Computed values

We ran r2SCAN+rVV10 on tetragonal BeAl2Ge2As4 [P-421m] and found that its net spin moment is 0.00 Bohr magnetons per atom.
We ran r2SCAN+rVV10 on ZrWS5 [P4/n] and found that its net spin moment is 0.00 Bohr magnetons per atom.
We ran DFT (r2SCAN) on MoAl4C3 [R3m] and found that its net spin moment is 0.00 Bohr magnetons per atom.
When rhombohedral TiTaFe6 [R-3m] is calculated with DFT (r2SCAN), the net spin moment is 1.49 Bohr magnetons per atom.
When tetragonal Co5SiP2 [P4/nmm] is calculated with r2SCAN+rVV10 (remark: the magnetic order is undecided), the net spin moment is 0.01 Bohr magnetons per atom.
When hexagonal Zr2Be2SiB [P-62m] is calculated with DFT (r2SCAN), the net spin moment is 0.00 Bohr magnetons per atom.
When Y2PtO5 [Pnma] is calculated with DFT (r2SCAN), the net spin moment is 0.00 Bohr magnetons per atom.
We ran DFT (r2SCAN) on rhombohedral Bi2O3 [R32] and found that its net spin moment is 0.00 Bohr magnetons per atom.
When tetragonal SrSc2O2 [P4/nmm] is calculated with DFT (r2SCAN) (remark: the magnetic order is undecided), the net spin moment is 0.03 Bohr magnetons per atom.
We ran DFT (r2SCAN) on orthorhombic Mn3Zn2Ge5 [Cmmm] and found that its net spin moment is 0.01 Bohr magnetons per atom.
When trigonal LiMnTiO4 [P3121] is calculated with r2SCAN+U, the net spin moment is 0.00 Bohr magnetons per atom.
When orthorhombic Sr3SnOSe4 [Pca21] is calculated with DFT (r2SCAN), the net spin moment is 0.00 Bohr magnetons per atom.
We ran DFT (r2SCAN) on rhombohedral NiGe4 [R-3m] and found that its net spin moment is 0.00 Bohr magnetons per atom.
We ran DFT (r2SCAN) on Sc2GaO4 [P21/c] and found that its net spin moment is 0.00 Bohr magnetons per atom.
When K9Co7O16 [P2] is calculated with r2SCAN+U, the net spin moment is 0.19 Bohr magnetons per atom.
We ran hybrid DFT (HSE06) on Ba2SrCaV2W2O12 [R-3] and found that its net spin moment is 0.00 Bohr magnetons per atom.
When tetragonal TiTa7Fe4Ir6Sn8 [P-4m2] is calculated with DFT (PBEsol), the net spin moment is 0.00 Bohr magnetons per atom.
We ran r2SCAN+rVV10 on monoclinic Ir2O5 [C2/c] and found that its net spin moment is 0.00 Bohr magnetons per atom.
We ran vdW-DF3-opt2 on alpha-GaGeTe and found that its net spin moment is 0.00 Bohr magnetons per atom.
When PtAlCrSe4 [P-3m1] is calculated with r2SCAN+rVV10 (remark: the magnetic order is undecided), the net spin moment is 0.44 Bohr magnetons per atom.
We ran DFT (r2SCAN) on NaNi3Al4O12 [Amm2] (remark: the magnetic order is undecided) and found that its net spin moment is 0.15 Bohr magnetons per atom.
When tetragonal ScSn2Bi3 [P4/nmm] is calculated with r2SCAN+rVV10, the net spin moment is 0.00 Bohr magnetons per atom.
When triclinic Cs4NaPbNS3 [P-1] is calculated with DFT (r2SCAN) (remark: the magnetic order is undecided), the net spin moment is 0.05 Bohr magnetons per atom.
When monoclinic Mg4Mo2O9 [C2/c] is calculated with r2SCAN+U, the net spin moment is 0.13 Bohr magnetons per atom.
We ran r2SCAN+rVV10 on monoclinic ordered GaTe0.5Se0.5 [Cm] and found that its net spin moment is 0.00 Bohr magnetons per atom.
We ran DFT (PBEsol) on orthorhombic CoPd5CuGaS2 [C222] (remark: the magnetic order is undecided) and found that its net spin moment is 0.00 Bohr magnetons per atom.
When hexagonal CoInO3 [P63mc] is calculated with r2SCAN+U, the net spin moment is 0.00 Bohr magnetons per atom.
We ran r2SCAN+rVV10 on Fe2SiO3Se [Cmcm] and found that its net spin moment is 0.00 Bohr magnetons per atom.
We ran DFT (r2SCAN) on ScBeP [P63/mmc] and found that its net spin moment is 0.00 Bohr magnetons per atom.
We ran DFT (r2SCAN) on trigonal Cu3GaO6 [P-3m1] and found that its net spin moment is 0.00 Bohr magnetons per atom.
When tetragonal ZrAg3Si [I4mm] is calculated with DFT (r2SCAN), the net spin moment is 0.00 Bohr magnetons per atom.
We ran r2SCAN+rVV10 on orthorhombic ordered MgSe0.6S0.4 [Immm] and found that its net spin moment is 0.00 Bohr magnetons per atom.